Simulation summary

| formula | space group | case | theory | remark | result |
|---|---|---|---|---|---|
| W₂C | P-31m, #162 | interstitial vanadium diffusion | RPBE on r2SCAN geometries | not checked against measurements | migration barrier within the (001) plane 1.12 eV; Em (3D) 1.94 eV; formation energy of the highest transition state for V migration, referenced to bulk V 5.09 eV |
| VN | P-6m2, #187 | rhodium diffusion by exchange with a vacancy, substitutional on the N site, paired with V_N | PBEsol on r2SCAN geometries | not checked against measurements; an upper bound; activation energies built on it missed their lab check | migration barrier within the (001) plane 3.80 eV; upper bound on the migration barrier for three-dimensional diffusion 4.03 eV |